According to DFT-r2SCAN, a free-standing (100) slab, 3.9 nm thick, of cubic PtAl [P2_13] (32 atomic layers, both faces Al/Pt-terminated and cut 0.92 Å above the next Al/Pt layer) (remark: not checked against measurements) has an E − E_bulk per atom at 0 K of 0.071 eV atom⁻¹ and an excess energy normalized by the nominal surface area at 0 K of 1.53 J/m².
According to DFT-HSE06, near-interface Zn_Si in an a-SiO2/a-InGaZnO4 stack (0.8 Å into the amorphous SiO2 from interface 2, at a site bonded to 4 O) (remark: one site in one model; a metastable level; includes a wider rearrangement of the stack; involves a charge at which the stack's own anions bond to each other; not converged with the cell's size; this method missed its lab check) has a defect level (0/-1) above EV of a-InGaZnO4 of 1.84 eV, a trap level (0/-1) below EC of a-InGaZnO4 of 0.78 eV, a defect level (0/-1) above EV of a-SiO2 of 2.95 eV and a trap level (0/-1) below EC of a-SiO2 of 4.53 eV.